Calculated properties

KTaO3 (Pm-3m), -2% biaxial strain in the (110) plane by DFT-LDA => CBM effective mass 0.37 m_0 [observed: unstrained KTaO3 (perovskite, Pm-3m): electron mass = 0.8 m_e (density-of-states, Seebeck coefficient)]
CdSnSSe (No. 186) by r²SCAN+rVV10 (remark: doubtful) => CBM effective mass 0.77 m_0
RbAuCl4 (No. 14), at the lattice parameters of KAuCl4 by DFT (PBEsol) => CBM effective mass 0.85 m_0
half-Heusler HfPtPb (No. 216) by AM05 => CBM effective mass 0.71 m_0
trigonal Se (No. 152), [11-20]–[0001] shear strain: +1.5% by rev-vdW-DF2 (remark: doubtful: it relaxed to a cell whose proportions differ from the given one's by over 8%) => CBM effective mass 0.10 m_0
MgHg2S3 (No. 8) by GLLB-SC => CBM effective mass 0.13 m_0
C8H10P2 (P21/c) by HSE06+D3(BJ) (remark: doubtful) => CBM effective mass 1.73 m_0
Ta2O5 (No. 2) by LMBJ => CBM effective mass 1.00 m_0
ScBi2O4Cl (No. 123) by DFT (PBEsol) => CBM effective mass 0.25 m_0
In2Ga3Al2P7 (No. 160) by DFT (PBEsol) (remark: doubtful) => CBM effective mass 0.13 m_0
AgPbSeF (No. 129) by r2SCAN meta-GGA (remark: doubtful: two programs disagree under PBEsol) => CBM effective mass 0.71 m_0
HfZr3O8 (No. 21), at the lattice parameters of HfTi3O8 by r2SCAN meta-GGA => CBM effective mass 0.52 m_0
half-Heusler TiNiGe (No. 216), +2.4% uniaxial strain parallel to [111] by SCAN => CBM effective mass 0.87 m_0
Cs2CdClI3 (No. 71) by r2SCAN meta-GGA => CBM effective mass 0.46 m_0
21H-SiC (No. 156), (0001)-plane biaxial strain: +2%, cell clamped out of plane by GFN1-xTB (tight binding) => CBM effective mass 0.70 m_0 [observed: unstrained SiC (phase not stated): electron mass = 0.6 m_e (mean value)]
C10Br8N2 (No. 14) by MS-PBEl (remark: doubtful) => CBM effective mass 2.92 m_0
K5CuO2Te (No. 123) by DFT (PBEsol) => CBM effective mass 0.57 m_0
CsSe3 (No. 2), at the lattice parameters of CsS3 by vdW-DF2 => CBM effective mass 0.68 m_0
InAlPAs (No. 156) by SCAN => CBM effective mass 0.11 m_0
CH7P7O4 (No. 7) by HSE06+D3 => CBM effective mass 2.52 m_0
CsSbN2 (Fd-3m) by mBJ => CBM effective mass 0.16 m_0
PbP2O6 (No. 162), under 7.5 GPa by DFT (PBEsol) => CBM effective mass 0.80 m_0
Ba2MgSe2F2 (No. 115) by MS0 => CBM effective mass 0.40 m_0
CuPN2 (I-42d), -0.8% biaxial strain in the (100) plane by r2SCAN meta-GGA => CBM effective mass 0.40 m_0